Calculated properties

r2SCAN+rVV10 run on amorphous SiO2 with 4.1 OH/nm², tricarbonyl(trimethylenemethane)ruthenium adsorbed on a full inhibitor layer of (tert-butyl)(dimethylamino)dimethylsilane (bound by SiMe2(tBu)(NMe2) + H* → SiC6H15* + C2H7N; 2.1 per nm²), less one molecule per cell,, 1.45 nm² surface unit cell (remark: one patch of a glass that a learned potential made; the slab has a lower form) finished: minimum interatomic distance between H of the adsorbed molecule and Si of the substrate surface = 2.91 angstrom, z(Ru, precursor) − z(top heavy atom, undisturbed layer) = -0.6 angstrom, sum of the Bader net atomic charges over the adsorbed molecule = -0.01 e